| Compound | Space group | System | Method | Result |
|---|---|---|---|---|
| ordered ZnS0.25Se0.5Te0.25 | No. 121 | [001] axis strained uniaxially by -1% | r2SCAN+rVV10+SOC | energy relative to the unstrained cell 0.351 meV/atom; uniaxial stress, positive in tension -0.485 GPa |
| MgAg2SnS4 | No. 111 | (001) biaxial strain, ε_∥ = -3%, ε_⊥ = 0 | PET-OMat-S (machine-learned potential) | energy relative to the unstrained cell 15.94 meV/atom; mean in-plane stress, positive in tension -3.724 GPa |
| Al7As2Sb5 | No. 160 | [11-20] axis strained uniaxially by +2% | DFT (r2SCAN) | energy relative to the unstrained cell 3.019 meV/atom; uniaxial stress, positive in tension 1.740 GPa |
| wurtzite BP | P63mc | +2.25% biaxial strain in the (11-20) plane | DFT (r2SCAN) | energy relative to the unstrained cell 16.41 meV/atom; mean in-plane stress, positive in tension 9.593 GPa |
| FeSi | Pm-3m | +2% biaxial strain in the (110) plane, other dimensions held | DFT (r2SCAN) | energy relative to the unstrained cell 14.48 meV/atom; mean in-plane stress, positive in tension 10.92 GPa |
| 15R-SiC | - | [11-20] axis strained by +1.6%, remaining dimensions unchanged | SevenNet-l3i5 (machine-learned potential) | energy relative to the unstrained cell 3.212 meV/atom; uniaxial stress, positive in tension 6.096 GPa |
| ordered In0.25Al0.75Sb | No. 156 | (11-20) biaxial strain, ε_∥ = +3%, ε_⊥ = 0 | r2SCAN+D3(BJ) | energy relative to the unstrained cell 21.24 meV/atom; mean in-plane stress, positive in tension 3.498 GPa |
| half-Heusler ScPtSb | No. 216 | (110) biaxial strain, ε_∥ = -3%, ε_⊥ = 0 | PET-MAD-S 1.6 (machine-learned potential) | energy relative to the unstrained cell 35.04 meV/atom; mean in-plane stress, positive in tension -9.387 GPa |
| MgInAlO4 | No. 160 | [0001] axis strained uniaxially by +1% | DFT (r2SCAN) | energy relative to the unstrained cell 0.657 meV/atom; uniaxial stress, positive in tension 2.107 GPa |
| SiTe2 | Ibam | +0.75% biaxial strain in the (001) plane | DFT (LDA) | energy relative to the unstrained cell 0.207 meV/atom; mean in-plane stress, positive in tension 0.249 GPa |
| ordered Hf0.5Zr0.25Ti0.25O2 | No. 35 | under biaxial strain of -1.2% in the (001) plane | DFT-PBEsol | energy relative to the unstrained cell 3.994 meV/atom; mean in-plane stress, positive in tension -4.509 GPa |
| Fr2WOCl5 | I4mm | +3% biaxial strain in the (001) plane, other dimensions held | HSE12 | energy relative to the unstrained cell 3.365 meV/atom; mean in-plane stress, positive in tension 0.464 GPa |